Computed values

At the r2SCAN meta-GGA level, NiEr2BaO5 (Immm, no. 71) shows an E_f of -3.1 eV per atom.

At the vdW-DF-cx level, Y4Sr4Ba (I4/mmm, no. 139) shows an E_f of 0.2 eV per atom.

At the DFT (PBEsol) level, AlPtCo5Mo (Amm2, no. 38) shows a density of electronic states g(E) within roughly 0.2 eV on either side of the Fermi level of 1.217 states/eV per atom, a near-EF spin polarization of -24.60 %, a largest on-site spin moment of 0.785 Bohr magnetons, a magnetocrystalline anisotropy per atom (positive favours an easy axis over an easy plane) of 0.134 meV/atom, a uniaxial magnetocrystalline anisotropy constant Ku (positive for easy axis) of 1.830 MJ/m³ and an orbital magnetic moment μL of the most magnetic species of 0.030 Bohr magnetons.

According to MACE-MPA-0 (machine-learned potential), Zn6CoIr (Pmm2, no. 25) has a volume per atom of 14 Å³/atom.

At the r2SCAN meta-GGA level, RuMo3CN (Imm2, no. 44) (+1% uniaxial strain along [100], other dimensions held) shows a calculated energy band gap of 0.0 eV.

According to r2SCAN+D3(BJ), C2H6Cl5SeTa (Cmc21, no. 36) (+2% biaxial strain in the (001) plane, other dimensions held) (remark: doubtful) has a CBM effective mass of 5.50 m_e.

According to DFT (PBEsol), cadmium orthosilicate (Pbam, no. 55) has an E_f of -1.8 eV per atom.

According to HSE06 hybrid DFT, BiScBa2N6 (P4/mmm, no. 123) (+1.6% uniaxial strain along [110]) has a density of electronic states g(E) within roughly 0.2 eV on either side of the Fermi level of 0.790 states/eV per atom, a ΔE vs. the undeformed cell of -1.566 meV/atom and a uniaxial stress (tension positive) of -1.049 GPa.

According to SevenNet-l3i5 (machine-learned potential), Au3Cr (I4/mmm, no. 139) has a volume per atom of 17 Å³/atom.

At the MS0 level, Co2BaGe2 (I4/mmm, no. 139) shows a density of electronic states g(E) within roughly 0.2 eV on either side of the Fermi level of 0.287 states/eV per atom.

According to LAK, GeSb2Se2Te2 (R-3m, no. 166) has a calculated energy band gap of 0.0 eV.

According to DFT-LDA, RuCs2F6 (P-3m1, no. 164) has a total magnetic moment per atom of 0.2 μB/atom.